Simulation summary

[PBE+D3(BJ)] Hf3ZrTe3S2Se3 (Cm): ΔH_mix relative to Hf3ZrS5Se3 (Cm) and Hf3ZrTe5Se3 (Cm) = 4.250 meV/atom